We ran r²SCAN on K$_{2}$FeIO$_{6}$ (P$\bar{3}$m1, no. 164) and found that its calculated bandgap energy is 1.04 eV. When ordered CsMg$_{0.5}$Hg$_{0.5}$F$_{3}$ (P6$_{3}$/mmc, no. 194) is calculated with HSEsol, the calculated bandgap energy is 4.00 eV. We ran GGA-PBE on TiIr$_{7}$B (P4/nmm, no. 129) and found that its E$_{f}$ is -0.26 eV per atom. We ran r²SCAN on Os$_{2}$NbGa (Fm$\bar{3}$m, no. 225) and found that its calculated density is 15.10 g cm⁻³, its cohesion energy is 6.69 eV per atom and its Fermi-level density of states is 0.065 per eV per atom.